First-principles data

rev-vdW-DF2 predicts that a 2D slab of AsB (space group P6$_{3}$/mmc) (2L) (remark: doubtful: differences from other cells or methods may come from unequal k-meshes, smearings or other settings) has a cleaving energy of 0.33 J/m².
GFN1-xTB (tight binding) predicts that Pb$_{8}$SSe$_{3}$Te$_{4}$ (space group C2/m) has a B$_{0}$ of 99 GPa.
PBE predicts that Ge$_{2}$Si$_{4}$Ta$_{3}$(001) surface (space group C2) (20.0 Å thick film) has a computed band gap of 0.00 eV.
PBE+D3 predicts that P substituting for O in AlOCl (space group Pmmn) (1 in 8) has a total spin moment m$_{s}$ of the cell of 1 Bohr magnetons and a maximum local spin moment of 0.583 Bohr magnetons.